First-principles data

Ti2ZrPb3O9 in Pm by revPBE (remark: doubtful) => reciprocal of the direction-averaged inverse hole effective mass 0.531 m0